Simulation summary

r2SCAN ΔSCF on r2SCAN+rVV10 geometries gives a surface N atom (bonded to 2 Si, and to Hf of the adsorbate; 1.5 Å below the adsorbate-free surface's top heavy atom) beside the adsorbed product of the step N-HfCl2(NH2)* + NH3 → N-HfCl(NH2)2* + HCl (earlier: HfCl4 binds at N-H and loses Cl as HCl, then NH3 replaces the grafted group's Cl with NH2, releasing HCl) on β-Si3N4(0001) (6.0 NH2/nm², 6.0 NH/nm²) (0.67 nm⁻² coverage) (remark: its lab check passed, but had no case like this; the product may have lower forms) a core-level N 1s binding energy (from the vacuum level of the adsorbate-free surface, calibrated to one measured line) of 399.61 eV, a core-level N 1s binding-energy shift (relative to the substrate's own line) of -0.81 eV, an initial-state part of the N 1s shift (relative to the substrate's own line) of -0.70 eV and a final-state (screening) part of the N 1s shift (relative to the substrate's own line) of -0.11 eV.
ωB97M-V//ωB97X-D3(BJ) gives the gas-phase insertion Si(CH3)4 + SiH2 → CH3SiH2Si(CH3)2CH3 (remark: this method missed its lab check on activation energies) an activation enthalpy at 298 K (from separated reactants, singlet path) of 43.4 kJ/mol.
r²SCAN gives V_O in cubic O3Y2 (total magnetic moment 0 μB for q = 0 and 1 μB for q = -1) (remark: such values missed their lab check) a relaxation energy (charge 0, from the geometry of charge -1) of 0.74 eV, a Huang Rhys factor (charge 0, from the geometry of charge -1) of 17, an effective phonon energy (charge 0, along the 0/-1 configuration coordinate) of 34 meV and an effective phonon energy (charge -1, along the 0/-1 configuration coordinate) of 32 meV.
r2SCAN-D4//ωB97X-D3(BJ) predicts that gas-phase negative ion formation via e⁻ + ReH2 → ReH + H⁻ (remark: not checked against measurements; a ground state's spin is unsure) has a thermochemical threshold energy at 0 K of 2.17 eV.
LAK on r2SCAN geometries gives an O atom (bonded to 2 In and 1 Ga; 2.07 Å from the defect) at interstitial H (charge +1; as a hydroxyl; nearest metals In at 2.7 Å, Zn at 2.8 Å, In at 2.8 Å, In at 3.1 Å and In at 3.1 Å) in a-InGaZnO4 obtained at a quenching rate of 270 K ps⁻¹ (remark: such values missed their lab check; a learned potential made the glass; includes a lasting rearrangement of the glass) a quadrupole coupling C_Q of ¹⁷O of 3.35 MHz.
rev-vdW-DF2 gives the band of the symmetric C-H stretch of CH3 bonded to Si (9 modes per cell) on amorphous SiO2 surface carrying 2.1 × 10¹⁴ OSi(CH3)3/cm² and 2.1 × 10¹⁴ OH/cm² (supercell cross-section 1.5 nm²) (remark: one small patch, and a learned potential made the glass) a mean length of the stretching bonds of 1.103 Å.
ωB97X-D3(BJ) predicts that the Ga(C2H5)3 + CH3OH → Ga(C2H5)2(CH3O) + C2H6 protolysis transition state in the gas phase (along the singlet reaction coordinate) has a Ga-C distance (breaking bond) of 2.21 Å, a Ga-C Mayer bond order (breaking bond) of 0.57, a H-O distance (breaking bond) of 1.21 Å, a H-O Mayer bond order (breaking bond) of 0.46, a Ga-O distance (forming bond) of 2.01 Å and a Ga-O Mayer bond order (forming bond) of 0.48.
r2SCAN+rVV10 gives one Ga atom on free-standing graphene with a divacancy whose 4 rim atoms each carry one H (remark: this method missed its lab check) a binding energy (at its deepest site, against the free atom, positive if bound) of 1.20 eV, an energy relative to the free atom (at the transition state for passing through) of 0.77 eV, an energy relative to bulk Ga (at its deepest site) of 1.83 eV, an energy relative to bulk Ga (at the transition state for passing through) of 3.80 eV, an energy relative to an adatom on the pristine sheet (at its deepest site) of -0.22 eV and an energy relative to an adatom on the pristine sheet (at the transition state for passing through) of 1.75 eV.
harmonic transition-state theory on rev-vdW-DF2 gives the dissociation of adsorbed CH2NH2 into adsorbed CHNH2 and H on Mo(111) (remark: this method missed its lab check on barriers) a log10 of the forward rate constant in s⁻¹ (200 °C) of 7.5, a log10 of the forward rate constant in s⁻¹ (300 °C) of 8.5, a log10 of the forward rate constant in s⁻¹ (400 °C) of 9.2 and a log10 of the backward rate constant in s⁻¹ (300 °C, per site at unit coverages) of 7.2.
r²SCAN gives an O atom (bonded to 2 In and 2 Zn; 2.41 Å from the defect) at interstitial H (charge -1; as H on metal; nearest metals Zn at 1.6 Å, Zn at 1.9 Å, Zn at 2.1 Å, Zn at 2.3 Å and Zn at 3.0 Å) in amorphous In-Ga-Zn oxide (In:Ga:Zn = 2:1:3) (remark: not checked against measurements; a learned potential made the glass; usually not the lowest form at this charge; without the cell's charged background, about 0.2 eV higher per unit of positive charge; with the core hole its sign may differ) an initial-state O 1s binding-energy shift (relative to its element's mean in the defect-free film) of -0.65 eV and an initial-state O 1s binding-energy shift (relative to the same atom without the defect) of -0.41 eV.
rev-vdW-DF2 gives a single Mo adatom on clean InP(110) (remark: the same calculation in r2SCAN+rVV10 missed its lab check on barriers; the adatom is metastable, as it's lower once it enters or rearranges the surface; it may sink or react before it hops; it lies within the top layers, so is no ordinary adatom; assumes that the spin changes freely along the path; functionals disagree on its spin) a hopping diffusion barrier in the easiest direction of 1.129 eV and a hopping diffusion barrier in the second easiest direction of 2.123 eV.
RPBE//r2SCAN+rVV10 gives the reaction RuCp2 → C10H9Ru* + H* (by C-H scission, on the surface's metal atoms; RuCp2 = bis(cyclopentadienyl)ruthenium) on bare TiN(100) (1.16 nm² cell) (remark: r2SCAN+rVV10 missed its lab check on barriers) an activation barrier (from the adsorbed state) of 1.83 eV and a transition-state energy (relative to the separated reactants) of 2.16 eV.
rev-vdW-DF2 gives Al(CH3C(O)CHC(O)CH3)I2 adsorbed at the Al/Ni-terminated (110) face of NiAl (acac: acetylacetonate) a longest C-O bond length within the adsorbate of 1.49 Å and a longest Al-I bond length within the adsorbate of 2.54 Å.
PBEsol ΔSCF on r2SCAN+rVV10 geometries gives a Cl atom (bonded to Mo; one of 2 alike) of intact adsorbed MoOCl4 on surface-hydroxylated m-HfO2(-111) (2.3 OH_t and 2.3 OH_br per nm²) (0.76 nm⁻² coverage) (remark: not checked against measurements; partly dissociated, with a bond stretched by over 18%; a bond of the surface opens; less sure, as electrons probably drifted into a level that the hole pulls down) a core-level Cl 2p3/2 binding-energy shift (relative to Cl bonded to Mo in gaseous MoOCl4) of -2.22 eV.
LDA gives (N, H) co-doped anatase TiO2 (1 N_O + 1 H_i in 8 f.u.) (most stable of the configurations considered, cell and ions relaxed without stress, Cm (No. 8), a ≤ b along the ideal anatase axes) (remark: the same calculation in r2SCAN+rVV10 missed its lab check) a soft-mode frequency along a of 210 cm-1, a soft-mode frequency along b of 247 cm-1, a soft-mode frequency along c of 342 cm-1, a soft-mode share of the ionic permittivity along a of 0.12, a soft-mode share of the ionic permittivity along b of 0.44 and a soft-mode share of the ionic permittivity along c of 0.68.
HSE06 on r2SCAN+rVV10 geometries gives free-standing wz-GaN(0001) (bulk space group P6_3mc, thickness of 4 cation layers) (bare, faces named by its polarization as cut) (remark: not checked against measurements; the film left that phase as it relaxed, and what it became depends on the search) an excess energy per surface area (mean of both faces, relative to the crystal) of 2.259 J/m², an energy relative to the bulk wurtzite (P63mc) phase of 619.2 meV per cation and a vacuum level at the polarization's positive face minus that at its negative face of 0.01 eV.
DD-PBE0 on r2SCAN geometries predicts that interstitially incorporated Na in H-containing amorphous SiBCN (8% H) (defect charge +1, E_F at mid-gap, mean over cells (lowest-energy site in each)) (remark: not checked against measurements; the glass is a bond-switching model; the guest binds to a flaw of the glass in some cells; the glass settled further in some cells) has a solution energy (against a free Na atom) of -2.47 eV.
DD-RSH-CAM predicts that Cr_Y in Al3N4Y (space group Cm) (ordered alloy) (remark: less sure for a partly filled d or f shell; a charge may not be stable; this method missed its lab check) has a transition level above valence band (+2/+1) of 0.29 eV and a transition level below conduction band (+2/+1) of 3.98 eV.
r2SCAN+rVV10 gives the band of the antisymmetric C-H stretch of CH3 bonded to Si (the higher in wavenumber of 2 such; 3 modes per cell) at the reacting site after the step SiMe3(NMe2) → SiMe3* + NMe2* on Al2O3(0001) (α phase, bare surface) (supercell cross-section 1.4 nm²) (remark: such values missed their lab check in r2SCAN+rVV10; the product may have lower forms) a harmonic wavenumber (intensity-weighted mean) of 3151 cm-1, an anharmonic wavenumber (Morse estimate) of 3024 cm-1 and a harmonic wavenumber with D in place of H of 2329 cm-1.
r2SCAN+rVV10 predicts that Pt(MeCp)Me3 adsorbed on bare NiSi(010), in the setting Pnma, whose b is the shortest axis (associative (non-dissociative) adsorption at 0.89 nm⁻²) (remark: not checked against measurements; partly dissociated, with a bond stretched by over 18%; the thin slab distorts; the surface is metastable, as it has a lower form; at best metastable, as a reacted form is lower in r2SCAN+rVV10) has an adsorption energy (negative if bound) of -1.73 eV.
r2SCAN+rVV10 predicts that a slab model of the tetragonal ZrO2 (101) surface (P42/nmc, free-standing, 5 cation layers) (top and bottom surfaces each with 3 NH3 added per 45 Å², Miller indices of the 3.6 × 3.6 × 5.2 Å cell) (remark: not checked against measurements; it may have no barrier to the lower form; only metastable) has a mean bond length in cation layer 1 (counted from the surface, mean of both faces) of 2.138 Å, a mean bond length in cation layer 2 (counted from the surface, mean of both faces) of 2.136 Å and a mean bond length in cation layer 3 (counted from the surface, mean of both faces) of 2.148 Å.
rev-vdW-DF2 on r2SCAN+rVV10 geometries predicts that one Ag atom on suspended single-layer 1H-WS2 with a pair of neighbouring V_S in the upper face (remark: not checked against measurements) has a barrier to pass through the sheet from where it lands (from above) of 5.95 eV and a barrier to pass through the sheet from where it lands (from below) of 4.58 eV.
RPBE on r2SCAN+rVV10 geometries gives ferroelectric t-PbTiO3(001) (P4mm) between (001)-oriented aluminum plates with no voltage across them (17 cation planes thick, ending in PbO, fcc Al strained to fit the film, abrupt single-domain model) (remark: the same calculation in r2SCAN+rVV10 missed its lab check; sensitive to the k-mesh; a band edge is near the Fermi level in r2SCAN+rVV10, so carriers may spill into the film; includes any change in the interface's bonding) a change in the electron barrier on polarization switching (pointing away from the electrode minus toward it) of 0.41 eV.
B2GP-PLYP-D3(BJ)//ωB97X-D3(BJ) gives the gas-phase dissociative ionization e⁻ + AlH2(SMe) → AlH(SMe) + H⁺ + 2 e⁻ (remark: not checked against measurements) a thermochemical threshold energy at 0 K of 17.05 eV.
r²SCAN predicts that an In atom (neighbours O at 2.05, 2.21, 2.23, 2.23, 2.33 and 2.52 Å; nearest metal In at 3.11 Å; 6.82 Å from the defect) at an O vacancy holding one H (charge 0; as H on metal; the missing O was bonded to 3 In and 1 Zn; nearest metals Zn at 2.1 Å, In at 2.1 Å, In at 2.2 Å, In at 2.4 Å and In at 3.4 Å) in amorphous indium-zinc oxide (5:1 In:Zn) (remark: a learned potential made the glass; it may ionize in a larger cell; this form is never the stable one in HSE06) has a net s spin on the atom (in its PAW sphere) of 0.002 electrons, a net p spin on the atom (in its PAW sphere) of 0.001 electrons and a net d spin on the atom (in its PAW sphere) of 0.001 electrons.
r²SCAN gives the CsCl-type NiAl(110) / 6 atomic planes of Ta-terminated anti-CdI2-type Ta2N(0001) / CsCl-type NiAl(110) junction (listed from the bottom up, matched at 8:11:8 surface cells, strained by up to 3.2%, each crystal's close-packed rows turned from the last one's by 8° then 8°) (remark: this method missed its lab check; an idealized interface) a work of adhesion (between the Ta2N and the upper NiAl) of 3.95 J/m².
HISS predicts that an interstitial O2 molecule in amorphous In-Ga-Zn oxide (In:Ga:Zn = 3:2:1) (mean over sites beside voids) (remark: a learned potential made the glass; not checked against measurements, and a related check on crystals missed) has a transition level below conduction band (0/-2) of 0.91 eV, a transition level below conduction band (0/-1) of 1.08 eV and a transition level below conduction band (-1/-2) of 0.77 eV.
r2SCAN+rVV10 gives wurtzite Al0.75Sc0.25N with Ga on 16.7% of the cation sites (stress-free, one quasi-random Al28Sc12Ga8N48 cell) a longitudinal sound speed along c at open circuit of 8.83 km/s.
r2SCAN ΔSCF on r2SCAN+rVV10 geometries predicts that a surface Ru atom (bonded to H and 9 Ru, and to C of the adsorbate; level with the adsorbate-free surface's top heavy atom; one of 2 alike) beside reacted SiMe3(NHSiMe3) (split into C5H16NSi2 (on Ru) and CH3 (on Ru)) on bare Ru(0001) (coverage 0.99 per nm²) (remark: its lab check passed, but had no case like this; other products may be lower) has a core-level Ru 3d5/2 binding energy (from the Fermi level, calibrated to one measured line) of 279.78 eV, a core-level Ru 3d5/2 binding-energy shift (relative to the substrate's own line) of -0.22 eV, an initial-state part of the Ru 3d5/2 shift (relative to the substrate's own line) of -0.17 eV and a final-state (screening) part of the Ru 3d5/2 shift (relative to the substrate's own line) of -0.05 eV.
ωB97M-V//ωB97X-D3(BJ) predicts that gas-phase negative ion formation via e⁻ + YCl3(CO) → YCl2(CO) + Cl⁻ (remark: not checked against measurements) has a thermochemical threshold energy at 0 K of 1.55 eV.
r²SCAN predicts that an O atom (bonded to 3 In and 1 Ga; 3.37 Å from the defect) at interstitial H (charge -1; as a hydroxyl; nearest metals Zn at 2.6 Å, In at 2.8 Å, In at 2.9 Å, In at 3.1 Å and In at 3.1 Å) in a-In–Ga–Zn–O with cation ratio In:Ga:Zn = 5:1:3 (remark: such values missed their lab check; a learned potential made the glass; metals trap two of the electrons, and in HSE06 such forms are almost never as stable as charge +1; includes a lasting rearrangement of the glass; the sign means little, as η is near 1) has a quadrupole coupling C_Q of ¹⁷O of 3.08 MHz and a field-gradient asymmetry η of 0.95.
PBEsol gives AlN (wurtzite), Ca content 16.7% and Ti content 16.7% of cation sites ((0001) thin film under +1% biaxial strain, one quasirandom Al32Ca8Ti8N48 supercell, monodomain state) (remark: not checked against measurements) an elastic constant C11 of 264 GPa, an elastic constant C12 of 124 GPa, an elastic constant C13 of 110 GPa, an elastic constant C33 of 203 GPa and an elastic constant C44 of 84 GPa.